DFT results

We ran DFT-PBEsol on FeNi$_{2}$O$_{4}$ in Fd-3m (-2.25% biaxial strain in the (001) plane) (remark: doubtful) and found that its cell volume per atom is 9.0 Å^3/atom.

When Cd$_{4}$S$_{3}$Se in Pm is calculated with PET-OMat-S (machine-learned potential), the cell volume per atom is 27.1 Å^3/atom.

We ran DFT-r2SCAN on Hg2STe in R3m and found that its cell volume per atom is 30.8 Å^3/atom.

When HfSiC2 in P3m1 is calculated with DFT-PBE, the lattice constant a is 3.319 Å, the lattice parameter c is 11.12 Å, the volumetric mass density is 7.219 g/cm³, the mean NN distance is 1.992 Å, the minimum first-shell distance around Hf is 2.098 Å and the first-shell Hf bond distance (max.) is 2.233 Å.

We ran MACE-MPA-0 (machine-learned potential) on CaMgB$_{8}$ in Pmn2$_{1}$ and found that its ΔE$_{f}$ is -0.14 eV per atom.

When Ge$_{3}$Si$_{5}$ in Cm (+3% biaxial strain in the (100) plane) is calculated with Tersoff (force field), the cell volume per atom is 23.0 Å^3/atom.

We ran DFT-PBEsol on PbZnTe2 in R-3m and found that its minimum optical phonon frequency ω$_{min}$ at the Γ point (imaginary modes negative) is 21.86 cm^-1.

When 1T-HfS$_{2}$ (-3% biaxial strain in the (0001) plane, other dimensions held) is calculated with DFT (LDA), the energy relative to the unstrained structure is 23.15 meV/atom and the mean in-plane stress (negative in compression) is -6.438 GPa.

When SrZrO$_{3}$ in Pnma (+1.5% uniaxial strain along [010], other dimensions held) is calculated with DFT-PBEsol, the mean NN distance is 2.183 Å, the minimum first-shell distance around Zr is 2.094 Å and the first-shell Zr bond distance (max.) is 2.116 Å.

We ran DFT-r2SCAN on MgCuO2 in Cmme and found that its calculated VBM–CBM gap is 0.00 eV.

We ran DFT (LDA) on Cu3TaSe4 in P-43m (on the lattice of Cu3TaS4) and found that its harmonic average of the effective mass of holes over crystal directions is 0.492 m_0.

When BaSrHf2O6 in Fm-3m, cubic is calculated with PW91 (remark: doubtful: it includes the strain energy of another functional's geometry), the ΔE$_{f}$ is -3.36 eV per atom.

When TiCoNiSi$_{6}$ in P3m1 is calculated with SevenNet-0 (machine-learned potential) (remark: without LO-TO splitting), the ω$_{max}$(Γ) is 419 cm^-1.

We ran PET-OMAD-S+D3(BJ) (machine-learned potential) on NaSbF6 in Fm-3m (-0.8% uniaxial strain along [110]) and found that its energy relative to the unstrained structure is 0.054 meV/atom and its uniaxial tensile stress (negative in compression) is -0.115 GPa.

When Na$_{2}$Mg$_{2}$CS in P4mm is calculated with WC, the effective mass of electrons is 0.16 m_0.

We ran SevenNet-0 (machine-learned potential) on Sc$_{2}$InGaO$_{6}$ in P1 (P1 order with 57% unlike pairs) and found that its shear modulus (VRH average) is 44.31 GPa, its Young's modulus E in the Hill approximation is 118.1 GPa, its maximum zone-centre phonon frequency ω$_{max}$ of the modelled cell is 659.0 cm^-1, its polycrystalline Poisson's ratio ν (Hill average) is 0.333, its polycrystalline longitudinal sound velocity is 5.974 km s⁻¹ and its v$_{t}$ (polycrystal) is 2.990 km s⁻¹.

When RuCoAl in I4mm is calculated with DFT-PBEsol (remark: doubtful: it includes the strain energy of another functional's geometry), the ΔE$_{f}$ is -0.25 eV per atom.

When MoZrS$_{4}$ in Cmmm is calculated with PET-OMat-S (machine-learned potential), the ΔE$_{f}$ is -0.86 eV per atom.

When Pt2SSe3 in P3m1 is calculated with rev-vdW-DF2, the ΔE$_{f}$ is -0.40 eV per atom.

When InCoO$_{3}$ in P4mm (at 6 GPa) is calculated with DFT-PBEsol (remark: doubtful), the mean density of states in a window of roughly ±0.2 eV centred on E$_{F}$ is 0.427 states/eV per atom.

When BaPbZr2O6 in Cmcm is calculated with MS2 (remark: doubtful: it includes the strain energy of another functional's geometry), the ΔE$_{f}$ is -3.07 eV per atom.

We ran r2SCAN+rVV10 on Ta4WZrC6 in P3m1 and found that its mean density of states in a window of roughly ±0.4 eV centred on E$_{F}$ is 0.302 states/eV per atom.

We ran DFT-PBE on a 2D slab of Hf$_{3}$Se$_{5}$Te (+1.6% uniaxial strain along a shortest lattice vector, other dimensions held) and found that its energy relative to the unstrained structure is 2.077 meV/atom and its uniaxial membrane stress (negative in compression) is 1.013 N/m.

When AuAgPb$_{3}$ in C2 is calculated with DFT-PBEsol, the cell volume per atom is 25.1 Å^3/atom.